DFT results

[RPBE ΔSCF on r2SCAN+rVV10 geometries] bare W(110), surface W atom (bonded to 10 W, and to 2 C and Ru of the adsorbate; 0.1 Å above the adsorbate-free surface's top heavy atom) beside intact adsorbed Ru(EtCp)2, coverage 0.88 per nm² (remark: its lab check passed, but had no case like this; partly dissociated, with a bond stretched by over 18%): W 4f7/2 chemical shift referenced to the substrate's own W 4f7/2 line = 0.15 eV
[PBEsol ΔSCF on r2SCAN+rVV10 geometries] a-HfO2 with OH coverage of 6.7 nm⁻², W atom (in Cl5W; bonded to 5 Cl, and to O of the surface) of reacted WCl6 (split into Cl5W (on Hf and O) and Cl (on Hf)), surface concentration Γ = 0.84 nm⁻² (remark: not checked against measurements; one small patch, and a learned potential made the glass; other products may be lower; less sure, as electrons probably drifted into a level that the hole pulls down; less sure for a transition metal in a compound): W 4f7/2 core-level shift with respect to W bound to 6 Cl atoms in gaseous WCl6 = -2.44 eV
[HSE06 ΔSCF on r2SCAN+rVV10 geometries] β-Si3N4(0001) with 6.0 NH2 and 6.0 NH per nm², W atom (in Cl3H3N2W; bonded to N and 3 Cl, and to N of the surface) of the adsorbed product of the step N-WCl4* + N2H4 → N-WCl3(NHNH2)* + HCl (earlier: WCl5 binds at N-H and loses Cl as HCl), coverage 0.67 per nm² (remark: not checked against measurements; the product may have lower forms; about the mean of a spin-split line; less sure for a transition metal in a compound): W 4f7/2 core-level shift with respect to W bound to 6 F atoms in gaseous WF6 = -9.18 eV